Crystal  System  Method  Remark  ⁷¹Ga quadrupole coupling constant (C_Q) [MHz]  η_Q
amorphous InGaZnO4 with a low mass density of 4.75 g cm⁻³  Ga atom (neighbours O at 1.79, 1.82, 1.82 and 1.92 Å; nearest metal Zn at 2.94 Å; 2.55 Å from the defect) at interstitial H (charge +1; as a hydroxyl; nearest metals Ga at 2.6 Å, In at 2.8 Å, Ga at 2.9 Å, Zn at 3.0 Å and Zn at 3.4 Å)  r2SCAN  such values missed their lab check; a learned potential made the glass  24.8  0.18